{"compound": "amorphous Zr26.4Si10.3O43N20.3", "method": "r2SCAN with HSE06's shift", "remark": "a learned potential made the glass", "calculated E_Tauc [eV]": 3.63, "refractive index at a wavelength of 633 nm": 2.240}
{"compound": "amorphous Ti12.3Nb10.9Ga10O66.8", "method": "DFT-r2SCAN", "remark": "a learned potential made the glass", "static dielectric constant ε_0": 21.9}
{"compound": "amorphous GeSiSeS (atomic ratio Ge:Si:Se:S = 12:6:61:21)", "method": "r2SCAN+rVV10", "remark": "a learned potential made the glass", "dens. [g/cm^3]": 3.595, "E [GPa]": 11.5, "average atomic coordination": 2.36, "avg. bond length [Å]": 2.301, "energy of formation ΔE_f [eV/atom]": -0.136}
{"compound": "amorphous In23.2Al13Si3.1O60.6", "method": "r2SCAN+rVV10", "remark": "a learned potential made the glass", "dens. [g/cm^3]": 5.494, "E [GPa]": 119, "average cation coordination number": 5.15, "avg. bond length [Å]": 2.023, "energy of formation ΔE_f [eV/atom]": -2.36}
{"compound": "amorphous GeTeS (atomic ratio Ge:Te:S = 21:35:44)", "method": "r2SCAN with HSE06's shift", "remark": "a learned potential made the glass; this method failed a lab check: Tauc gap, between like materials", "calculated E_Tauc [eV]": 1.00}
{"compound": "amorphous Al28.1Si5.6Hf3.6La2.8O50.3N9.6", "method": "r2SCAN+rVV10", "remark": "a learned potential made the glass", "dens. [g/cm^3]": 4.091, "E [GPa]": 149, "average cation coordination number": 4.67, "avg. bond length [Å]": 1.915, "energy of formation ΔE_f [eV/atom]": -2.95}
{"compound": "amorphous Zr22.7W8O69.3", "method": "DFT-r2SCAN", "remark": "a learned potential made the glass", "static dielectric constant ε_0": 19.1}
{"compound": "amorphous Hf86Y14 oxynitride with 50% N", "method": "r2SCAN+rVV10", "remark": "a learned potential made the glass", "dens. [g/cm^3]": 9.346, "E [GPa]": 160, "average cation coordination number": 5.86, "avg. bond length [Å]": 2.162, "energy of formation ΔE_f [eV/atom]": -2.71}
{"compound": "amorphous In21Ge8.1Sn4.8Si2.9O63.2", "method": "r2SCAN with HSE06's shift", "remark": "a learned potential made the glass", "refractive index at a wavelength of 633 nm": 1.984}
{"compound": "amorphous GeSeS (atomic ratio Ge:Se:S = 23:27.7:49.3)", "method": "r2SCAN+D3", "remark": "a learned potential made the glass", "per-atom formation energy [eV/atom]": -0.150}
{"compound": "amorphous Zn69Ge20Al11 oxide", "method": "DFT-r2SCAN", "remark": "a learned potential made the glass", "static dielectric constant ε_0": 11.3}
{"compound": "amorphous Ta15.3Ti10.3Pb7.7O66.7", "method": "r2SCAN+rVV10", "remark": "a learned potential made the glass", "dens. [g/cm^3]": 6.825, "E [GPa]": 69.2, "average cation coordination number": 5.67, "avg. bond length [Å]": 2.097, "energy of formation ΔE_f [eV/atom]": -2.86}